compound  space group  theory  Hill shear modulus [GPa]  VRH Young's modulus [GPa]  stiffness matrix element C11 [GPa]  stiffness matrix element C12 [GPa]  stiffness matrix element C13 [GPa]  stiffness matrix element C33 [GPa]
Au3AsTe4  I-42m, #121  PET-OMat-S (machine-learned potential)  11.75  32.65  61.90  43.74  42.88  59.10